Computed values

SnCl4 + GeH4 → SnHCl3 + GeH3Cl (gas-phase ligand exchange) | CCSD(T)//ωB97X-D3(BJ) (remark: not checked against measurements; its basis overbinds saddles with such heavy atoms, so the barrier is probably too low) | singlet TS enthalpy relative to isolated reactants (T = 298 K) 149.8 kJ/mol
2H-WSe2 in No. 194, interstitial H atom complexed with a Cl dopant on a Se site, 2H polytype, at the measured lattice, charge -1, Cs symmetry, atom: the defect's H, with 2 W and 1 Cl as neighbours | r²SCAN | highest single-atom vibrational wavenumber with all other atoms frozen 1383 cm⁻¹ | Einstein wavenumber along the intermediate principal axis (all other atoms fixed) 1276 cm⁻¹ | Einstein-oscillator wavenumber ν̃_E for one atom vibrating along its axis of smallest force constant in an otherwise rigid lattice 816 cm⁻¹